{"compound": "InGa5As5Sb", "space_group": "Pm", "system": "neutral As interstitial, 24-atom cell", "method": "vdW-DF3-opt1", "computed energy separation between the highest filled and lowest empty states [eV]": 0.000}
{"compound": "Pt1 Y2", "space_group": "Pnma, No. 62", "system": "(001)-oriented surface, 13.1 Å thick", "method": "HSE06 hybrid DFT", "average DOS within approximately ±0.4 eV of the Fermi level [states/eV per atom]": 0.781}
{"compound": "Cd2 Hg1 O3", "space_group": "R-3m, No. 166", "system": "Cd-site Bi, 1 of 8 replaced", "method": "r2SCAN+SOC", "computed largest gap near EF [eV]": 0.841, "computed energy separation between the highest filled and lowest empty states [eV]": 0.000}
{"compound": "Hf2GaN", "space_group": "P63/mmc", "system": "(10-10) surface, 8.3 Å film", "method": "HSE12", "average DOS within approximately ±0.2 eV of the Fermi level [states/eV per atom]": 0.316}
{"compound": "K3H2F", "space_group": "Immm", "system": "(100) surface, 9.7 Å film", "method": "DFT (PBEsol)", "ionization potential (IP) [eV]": 3.49}
{"compound": "Cr1 Mo2 N4 Ti1", "space_group": "Cm, No. 8", "method": "HSE12", "highest spin moment of any atom [μB]": 2.529}
{"compound": "Ga3 Zr5", "system": "slab cut parallel to the (101) plane, approx. thickness 7 Å, In instead of the outermost Ga", "method": "HSE06 hybrid DFT", "average DOS within approximately ±0.2 eV of the Fermi level [states/eV per atom]": 0.855}
{"compound": "Al2 S4 Sr1", "space_group": "Cccm, No. 66", "system": "neutral Al vacancy, 28-site supercell, all Δμ = 0 relative to the elemental phases", "method": "PET-OMat-S+D3(BJ) (machine-learned potential)", "energy of formation [eV]": 5.30}
{"compound": "ordered In0.375Al0.625P", "space_group": "R3m, No. 160", "system": "P-site S (site 1 of 8), 1 of 24 replaced", "method": "DFT (PBEsol)", "substitution energy E_sub [eV]": 0.11}
{"compound": "H4 La2 Po1", "space_group": "R-3m, No. 166", "system": "neutral H vacancy (10-fold site), supercell size: 49 atoms", "method": "r2SCAN meta-GGA", "total magnetization of the cell [μB]": 1, "highest spin moment of any atom [μB]": 0.058}
{"compound": "ordered Bi2Se0.25S1.25Te1.5", "space_group": "Pm, No. 6", "method": "rev-vdW-DF2", "density [g/cm^3]": 7.305, "average nearest-neighbour interatomic distance [Å]": 2.974, "unit-cell edge length a [Å]": 7.322, "b lattice parameter [Å]": 4.227, "lattice parameter c [Å]": 19.81, "cell angle beta (conventional cell) [°]": 97.13}
{"compound": "N1 Zr3", "space_group": "R-3c, No. 167", "method": "MACE-MPA-0 (machine-learned potential)", "lowest optical phonon frequency at Γ (imaginary shown as negative) [1/cm]": 91.38}
{"compound": "Fe2 Ir5 Ni2", "system": "slab cut parallel to the (001) plane, around 11 Å in thickness, indices relative to the ordered structure's axes, outermost Fe exchanged for Ru", "method": "DFT (PBEsol)", "average DOS within approximately ±0.2 eV of the Fermi level [states/eV per atom]": 1.282, "electron spin polarization in an energy window around EF [%]": 1.54, "highest spin moment of any atom [μB]": 2.380}
{"compound": "chalcopyrite ZnSnAs2", "system": "Zn-site Ga, 1 of 8 replaced", "method": "PET-OMat-S (machine-learned potential)", "substitution energy E_sub [eV]": 0.07}
{"compound": "As1 C2 In1 V4", "space_group": "P-6m2, No. 187", "system": "(11-20)-oriented surface, 4.5 Å thick", "method": "DFT (PBEsol)", "WF [eV]": 4.30}
{"compound": "As1 Be1 Li1", "space_group": "P6_3mc, No. 186", "system": "neutral As vacancy, supercell size: 72 atoms", "method": "HSE06 hybrid DFT", "computed largest gap near EF [eV]": 1.009, "computed energy separation between the highest filled and lowest empty states [eV]": 0.298, "total magnetization of the cell [μB]": 1, "highest spin moment of any atom [μB]": 0.206}
{"compound": "Ag2 Au3 Zn2", "space_group": "C2/m, No. 12", "system": "(001)-oriented surface, 18.9 Å thick", "method": "HSE06 hybrid DFT", "WF [eV]": 4.51}
{"compound": "Cu4 Ni5", "space_group": "I4/mmm, No. 139", "system": "neutral Cu antisite on the Ni site (next to 6 Cu and 6 Ni), supercell size: 27 atoms", "method": "r2SCAN meta-GGA", "remark": "doubtful", "total magnetization of the cell [μB]": 7.173}
{"compound": "Au5 Mg1 Pd2", "space_group": "Pbam, No. 55", "method": "r2SCAN meta-GGA", "average DOS within approximately ±0.4 eV of the Fermi level [states/eV per atom]": 0.256}
{"compound": "Co1 Cr1 Mn1 Si1", "space_group": "F-43m, No. 216", "system": "(110)-oriented surface, 5.9 Å thick", "method": "PBEsol+DMFT", "max. long-lived d moment (PM state) [μB]": 3.165, "largest instantaneous d-electron local moment [μB]": 3.416}
{"compound": "Co2 Fe7 Ti1 V1 W1", "space_group": "Cm, No. 8", "method": "r2SCAN meta-GGA", "remark": "doubtful: it includes the strain energy of another functional's geometry", "mixing energy relative to TiVWCo9 and TiVWFe9 in the R3m structure [meV atom⁻¹]": -19.25}
{"compound": "Rh3Ga", "space_group": "Pm-3m", "system": "(111) surface, 10.9 Å film", "method": "HSE06 hybrid DFT", "remark": "doubtful: it includes the strain energy of another functional's geometry", "surface formation energy [J/m2]": 1.66}
{"compound": "C1 Ge6 Si3", "space_group": "Cm, No. 8", "system": "Ge-site Bi (site 3 of 6), 1 of 18 replaced", "method": "DFT (PBEsol)", "remark": "doubtful: it relaxed to a cell whose proportions differ from the given one's by over 8%", "substitution energy E_sub [eV]": 1.76}
{"compound": "Fe3 Mn1 Pd1 Pt1", "system": "slab cut parallel to the (110) plane, around 8 Å in thickness, indices relative to the ordered structure's axes, outermost Mn exchanged for Ti", "method": "DFT (PBEsol)", "remark": "doubtful", "average DOS within approximately ±0.2 eV of the Fermi level [states/eV per atom]": 1.049, "electron spin polarization in an energy window around EF [%]": -39.79, "highest spin moment of any atom [μB]": 2.887}